At the HSE06 level, CdZn3As2Cl2 (Pmc21) shows a theoretical electronic band gap of 2.3 eV.

According to HSE06, La17GdO24Cl6 (P2/m, No. 10) has a theoretical electronic band gap of 3.8 eV.

According to HSE06, In2TeO6 (P321, No. 150) has a theoretical electronic band gap of 3.2 eV.

According to r2SCAN+rVV10, Ca15Mg6Sb4As2S12 (C2/m) has a theoretical electronic band gap of 1.7 eV.